Relaxed structures from a DFT study of the reaction WBr5* + H* → WBr4* + HBr* on Si-terminated tetragonal WSi2(112) precovered with 7.2 H per nm²

They can include metastable forms and reference structures, such as a clean host or a free molecule. Learned potentials proposed many of the starting structures, and made any amorphous part.

A slab (H9Si60W24), relaxed in rev-vdW-DF2 with the first 48 atoms held:
93
Lattice="12.8777 0 0 -3.2607 9.6582 0 0 0 25" pbc="T T F"
Si 3.079 3.092 6
Si 9.518 3.092 6
Si -0.154 6.311 6
Si 6.285 6.311 6
Si 3.051 9.531 6
Si 9.49 9.531 6
Si 5.51 2.3 6.67
Si 11.949 2.3 6.67
Si 2.276 5.519 6.67
Si 8.715 5.519 6.67
Si -0.957 8.739 6.67
Si 5.482 8.739 6.67
W 1.479 1.485 7.322
W 7.918 1.485 7.322
W 4.685 4.705 7.322
W 11.124 4.705 7.322
W 1.451 7.924 7.322
W 7.89 7.924 7.322
Si 3.887 0.671 7.973
Si 10.326 0.671 7.973
Si 0.654 3.89 7.973
Si 7.093 3.89 7.973
Si 3.86 7.109 7.973
Si 10.299 7.109 7.973
Si 3.085 3.098 8.643
Si 9.524 3.098 8.643
Si -0.148 6.317 8.643
Si 6.29 6.317 8.643
Si 3.057 9.537 8.643
Si 9.496 9.537 8.643
W 5.493 2.283 9.294
W 11.932 2.283 9.294
W 2.26 5.503 9.294
W 8.699 5.503 9.294
W -0.973 8.722 9.294
W 5.465 8.722 9.294
Si 1.462 1.468 9.946
Si 7.901 1.468 9.946
Si 4.668 4.688 9.946
Si 11.107 4.688 9.946
Si 1.435 7.907 9.946
Si 7.874 7.907 9.946
Si 3.893 0.676 10.616
Si 10.332 0.676 10.616
Si 0.66 3.896 10.616
Si 7.099 3.896 10.616
Si 3.866 7.115 10.616
Si 10.304 7.115 10.616
W 3.09 3.1 11.311
W 9.497 3.098 11.334
W -0.178 6.319 11.293
W 3.046 9.527 11.264
W 9.496 9.514 11.288
W 6.321 6.303 11.361
Si 5.482 2.288 11.882
Si 11.933 2.29 11.894
Si 2.266 5.502 11.905
Si 8.695 5.529 11.943
Si -0.963 8.726 11.868
Si 5.501 8.706 11.896
Si 7.881 1.42 12.623
Si 4.653 4.704 12.575
Si 1.432 1.438 12.676
Si 11.167 4.704 12.672
Si 1.411 7.899 12.709
Si 7.94 7.948 12.667
W 0.668 3.896 13.147
W 3.887 0.686 13.179
W 10.356 0.682 13.184
W 3.865 7.141 13.168
W 10.349 7.148 13.241
W 7.097 3.861 13.261
Si 2.92 2.989 13.931
Si 9.61 3.002 13.912
Si -0.169 6.282 13.9
Si 6.1 6.27 13.936
Si 2.971 9.463 13.877
Si 9.476 9.504 13.888
Si 5.565 2.147 14.359
Si 5.308 9.059 14.367
Si 9.197 5.28 14.508
Si 2.135 5.777 14.525
Si -0.856 8.771 14.52
Si -0.584 2.161 14.564
H 7.948 2.99 14.614
H 3.926 3.954 14.616
H 6.464 4.776 14.711
H 7.153 6.983 14.776
H 10.047 6.926 14.96
H 8.844 5.304 15.971
H 2.152 5.609 16.024
H -0.945 8.707 16.023
H 12.141 2.069 16.062
